Task: estimate the DFT (r2SCAN) result for Zr5Ir6In [Immm].
Answer: electron occupation of the 4d subshell per zirconium atom 2.9, centre of gravity of the occupied Zr 4d states with respect to the Fermi energy -3.21 eV, electron occupation of the 5d subshell per iridium atom 8.0, centre of gravity of the occupied Ir 5d states with respect to the Fermi energy -3.23 eV, electron occupation of the 5s subshell per indium atom 1.2 and centre of gravity of the occupied In 5s states with respect to the Fermi energy -6.97 eV

Task: estimate the DFT (r2SCAN) result for Sc4Mg5Ni2 [P2/m].
Answer: electron occupation of the 3d subshell per scandium atom 2.1, centre of gravity of the occupied Sc 3d states with respect to the Fermi energy -1.53 eV, electron occupation of the 3d subshell per nickel atom 8.9 and centre of gravity of the occupied Ni 3d states with respect to the Fermi energy -2.28 eV